formula, space group, functional, result, expt.
ThSe2, "Pnma, no. 62", r2SCAN+rVV10, volumetric mass density 8.48 g/cc; energy relative to competing phases -91 meV atom⁻¹; cohesive energy of the solid 5.96 eV per atom, density 8.5 g/cm³
Al2TeSe, "R3m, no. 160", r2SCAN+rVV10, volumetric mass density 3.85 g/cc; energy relative to competing phases 50 meV atom⁻¹; cohesive energy of the solid 3.77 eV per atom, -
Cu3Ni2Ba, "Cmcm, no. 63", DFT-r2SCAN, volumetric mass density 7.48 g/cc; energy relative to competing phases 34 meV atom⁻¹; cohesive energy of the solid 3.82 eV per atom; electronic DOS g(EF) 0.72 per eV per atom, -
NbWSe4, P-6m2, rev-vdW-DF2, volumetric mass density 7.72 g/cc; energy relative to competing phases 15 meV atom⁻¹; electronic DOS g(EF) 0.50 per eV per atom, -